Relaxed structures from a DFT study of the reaction AlH3(N(CH3)3)* → AlH2(N(CH3)3)* + H* on Mo(110) precovered with 8.0 Cl per nm²

They can include metastable forms and reference structures, such as a clean host or a free molecule. Learned potentials proposed many of the starting structures, and made any amorphous part.

A slab (Cl9Mo64), relaxed in rev-vdW-DF2 with the first 32 atoms held:
73
Lattice="10.9074 0 0 -3.6358 10.2836 0 0 0 25" pbc="T T F"
Mo 0 0 6
Mo 2.727 0 6
Mo 5.454 0 6
Mo 8.181 0 6
Mo -0.909 2.571 6
Mo 1.818 2.571 6
Mo 4.545 2.571 6
Mo 7.272 2.571 6
Mo -1.818 5.142 6
Mo 0.909 5.142 6
Mo 3.636 5.142 6
Mo 6.363 5.142 6
Mo -2.727 7.713 6
Mo 0 7.713 6
Mo 2.727 7.713 6
Mo 5.454 7.713 6
Mo 0.909 1.285 8.226
Mo 3.636 1.285 8.226
Mo 6.363 1.285 8.226
Mo 9.089 1.285 8.226
Mo 0 3.856 8.226
Mo 2.727 3.856 8.226
Mo 5.454 3.856 8.226
Mo 8.181 3.856 8.226
Mo -0.909 6.427 8.226
Mo 1.818 6.427 8.226
Mo 4.545 6.427 8.226
Mo 7.272 6.427 8.226
Mo -1.818 8.998 8.226
Mo 0.909 8.998 8.226
Mo 3.636 8.998 8.226
Mo 6.363 8.998 8.226
Mo 1.798 2.576 10.4
Mo 7.291 2.571 10.449
Mo -1.816 5.149 10.422
Mo 0.882 5.14 10.449
Mo -2.703 7.7 10.439
Mo 1.831 10.275 10.441
Mo 0.003 0.006 10.477
Mo 8.173 0.025 10.477
Mo 4.547 2.563 10.466
Mo 9.987 2.588 10.471
Mo 3.623 5.136 10.469
Mo 6.335 5.163 10.48
Mo -0.008 7.716 10.475
Mo 2.735 7.705 10.466
Mo 5.437 7.713 10.502
Mo -0.903 10.268 10.511
Mo 3.566 1.371 12.544
Mo 5.482 3.835 12.544
Mo 1.875 6.468 12.546
Mo 6.432 8.944 12.527
Mo 0.842 1.351 12.638
Mo 0.126 3.804 12.615
Mo 2.688 3.902 12.633
Mo 8.139 3.942 12.624
Mo 7.295 6.383 12.624
Mo 9.061 1.242 12.693
Mo 6.293 1.266 12.658
Mo -0.975 6.448 12.659
Mo -1.864 9.01 12.726
Mo 3.602 8.96 12.679
Mo 0.962 9.066 12.686
Mo 4.564 6.383 12.984
Cl 7.689 2.343 14.517
Cl 5.282 9.785 14.527
Cl 4.78 0.591 14.581
Cl 4.143 4.294 14.606
Cl -1.017 4.705 14.564
Cl -0.487 7.992 14.562
Cl 2.956 7.375 14.664
Cl 1.273 0.283 14.763
Cl 6.312 6.679 14.823
